Computed values

the aqueous conversion of [SiF3(OH)(H2O)] (trigonal bipyramidal, singlet) to [SiF3(OH)(H2O)2] (octahedral, singlet) (equation balanced using liquid H2O) was studied in ωB97M-V/SMD//B3LYP-D4 with no outer waters (remark: not checked against measurements), where its standard-state Gibbs free energy change (25 °C) equals 21.0 kJ mol⁻¹. C segregated interstitially to the Σ9 (114)[1-10] STGB in bcc Mo (carbon at an areal density of one atom per 0.21 nm² of interface, tensile loading normal to the interface at 0 K, no transverse strain allowed, 36-site bicrystal with a minimum width of 4.5 Å and interfaces 14 Å apart) was studied in DFT-r2SCAN, where its mean lateral stress (at the highest normal stress, tension positive) equals 22.9 GPa and its shear stress on the boundary plane (at the highest normal stress) equals 0.0 GPa. Within transition-state theory on rev-vdW-DF2//r2SCAN+rVV10, (cyclopentadienyl)tris(dimethylamido)hafnium adsorbed on a full inhibitor layer of pyrrole (bound by pyrrole + OH* → C4H4N* + H2O; 3.3 per nm²) on amorphous HfO2 with 6.7 OH per nm² (1.19 nm² cell) (remark: not checked against measurements; one patch of a glass that a learned potential made; with estimated vibrations) is found to have an Arrhenius desorption activation energy of the intact molecule at 250 °C of 0.76 eV, a 150 °C rate constant for desorption as the intact molecule, as log10(k/s⁻¹) of 10.1, a 250 °C rate constant for desorption as the intact molecule, as log10(k/s⁻¹) of 11.8 and a 350 °C rate constant for desorption as the intact molecule, as log10(k/s⁻¹) of 13.0. a wurtzite-phase ZnO(0001) layer between two rhodium (111) contacts held at the same potential (8 cation layers thick, fcc Rh strained to match the film, abrupt interfaces, single domain) was studied in LDA on r2SCAN+rVV10 geometries (remark: not checked against measurements; carriers spilled into the film in r2SCAN+rVV10, so barriers and fields reflect a pinned band edge, not the interface), where its E⊥ in the film (normal to the film plane, negative if opposing P) equals 3.6 MV/cm. Within r2SCAN+rVV10, the reaction 1/2 N2(g) → N(surface) on initially bare Al(110), after adsorbing 1.1 N per nm² (0.90 nm² cell) (remark: this method missed its lab check) is found to have a coverage-averaged reaction energy, 0 → this coverage of -1.38 eV. Within r2SCAN+rVV10, the reaction RuO4 → RuO3* + O* at a full inhibitor layer of (dimethylamino)dimethyl(octyl)silane (bound by SiMe2(nOct)(NMe2) → SiC12H28N* + ½ H2; 1.3 per nm²), less one molecule per cell, on clean Cu(111) surface (lateral cell area: 1.48 nm²) (remark: not checked against measurements) is found to have a saddle-point energy relative to the isolated reactants of -3.16 eV, an activation energy from the adsorbed state of 0.76 eV, an increase in TS energy caused by the inhibitor, relative to the uninhibited surface, each at its best site of -0.35 eV and a reaction energy with the products still adsorbed, referenced to the separated reactants of -3.43 eV. Within DFT-r2SCAN, RuAl (CsCl prototype), Σ3 (112)[1-10] symmetric tilt grain boundary, Ta on Al site (1 solute atom per 0.87 nm²) (remark: not checked against measurements; the host has moments that may be an artifact) is found to have a solute segregation energy to the energetically preferred site from a substitutional site in bulk RuAl (negative if bound) of -0.13 eV. An O vacancy (charge +2; 5.4 Å into the amorphous SiO2 from the interface at the Si face (0001) of 4H-SiC; nearest its centre are Si at 2.5 Å, O at 2.5 Å and O at 2.6 Å) in a stack of SiO2 (nitrided) on SiC (4H polytype, polar planes) was studied in PBEsol on HSE06 geometries (remark: atoms' shifts narrowly missed their lab check; one small model of the interface; atoms move off their sites), where its change in O 1s binding energy on introducing the defect (initial-state model, single atom, higher in value of 2 kinds of site 2.8 Å from the defect centre) equals 2.57 eV, its defect-induced initial-state Si 2p CLS of a single atom at 2.8 Å from the centre of the defect equals 1.61 eV, its defect-induced initial-state Si 2p CLS of a single atom at 3.0 Å from the centre of the defect equals 2.05 eV, its defect-induced initial-state O 1s CLS of a single atom at 3.3 Å from the centre of the defect equals 1.31 eV, its initial-state O 1s core-electron binding energy shift (ΔCEBE) induced by the defect on one atom lying 3.4 Å from its centre, the lower in value of 2 classes at that radius equals 0.82 eV and its change in O 1s binding energy on introducing the defect (initial-state model, single atom, higher in value of 2 kinds of site 3.4 Å from the defect centre) equals 2.54 eV. Tetrakis(ethylmethylamido)hafnium adsorbed on a full inhibitor layer of aniline (bound by aniline → C6H6N* + ½ H2; 2.0 per nm²), less one molecule per cell, on bare W(110) (1.48 nm² cell) was studied in rev-vdW-DF2//r2SCAN+rVV10 (remark: not checked against measurements), where its ΔE_ads for the molecularly adsorbed state (negative = stable) equals -1.55 eV. Within HSE06//r2SCAN+rVV10, silicon (111), monolayer hydrogen-terminated (one H per top Si atom), after 5.2 H per nm² are replaced by iodine (lateral cell area of 1.15 nm²) (remark: r2SCAN+rVV10 missed its lab check on level shifts) is found to have a slab VBM vs. vacuum of -5.42 eV and a LUMO energy of the slab with respect to the vacuum level of -3.91 eV. Within r2SCAN with HSE06 band edges, O_i in zinc-blende aluminum phosphide (#216) (under the most favourable growth conditions for the dopant, Δμ_O = -4.52 eV relative to the elemental phase) (remark: a lower state may be missing; not checked against measurements) is found to have an E_f(q = 0, EF = E_VBM) of 2.60 eV, an E_f(q = -2, EF = E_VBM) of 6.03 eV and a defect formation energy with EF halfway between the VBM and CBM of 2.60 eV. the saddle point for the gas-phase AlF3 + HCOOH → Al(HCOO)F2 + HF protonolysis reaction (singlet pathway) was studied in ωB97X-D3(BJ), where its forming H–F bond length equals 0.96 Å and its Mayer bond order of the forming H-F bond equals 0.85. Within ωB97M-V//r2SCAN+rVV10, the reaction In* + 3 F* + 2 Hacac(g) → In vacancy + InF(acac)2(g) + 2 HF(g) at a top In atom (originally bonded to 3 O and 3 F) on F-covered bixbyite In2O3(111) with 3.4 F atoms per nm² (lateral cell area of 1.78 nm²) (remark: r2SCAN+rVV10 missed its lab check on which materials etch) is found to have a net reaction energy per atom removed of 5.26 eV. Within DFT-r2SCAN, C11b-MoSi2 (411) twin (remark: not checked against measurements) is found to have a grain boundary formation energy of 1.96 J m-2 and an areal excess volume of 0.23 Å. Within ωB97M-V with measured sublimation enthalpies, the reaction Ru(dmbd)(CO)3(g) + 10 N2O(g) → Ru(s) + 4 CO2(g) + 5 CO(g) + 5 H2(g) + 10 N2(g) (dmbd: 2,3-dimethylbutadiene) (remark: this method missed its lab check) is found to have a reaction enthalpy at 298 K of -26.39 eV. Within transition-state theory on r2SCAN+rVV10, the reaction Si-O + HCl → Si-Cl + H-O of one molecule with one Si-O bond in amorphous organosilicate dielectric (SiCOH) averaging 0.33 methyl groups per silicon atom (simulated as Si30C10O55H30) (single site chosen for a low-energy transition state: bond length 1.65 Å, Si under attack with 3 O and 1 C neighbors, departing O with 2 Si neighbors and a bond angle of 122°) (remark: not checked against measurements; the glass is a bond-switching model; may be several orders of magnitude too high; rough, as the saddle's unstable mode wasn't resolved; no tunnelling or back reaction) is found to have a log₁₀ k (k in s⁻¹, from the reactant complex, 25 °C) of -9.9 and a log10 of the reaction rate per bond in s⁻¹ at 25 °C, in equilibrium with the gas at 1 bar of -10.4.